Computed values

We ran DFT-PBEsol on cubic BiPd2Zn [Fm-3m, no. 225] (same cell size and shape as Pd2AgBi) and found that its mean NN distance is 2.841 Å and its mean distance between the zinc site and the 8 closest atoms is 2.841 Å.
We ran DFT-PBEsol on trigonal As2BiGa2In [P3m1, no. 156] (same cell size and shape as InGa2Sb2Bi) and found that its mean NN distance is 2.623 Å and its mean distance between the arsenic site and the 4 closest atoms is 2.678 Å.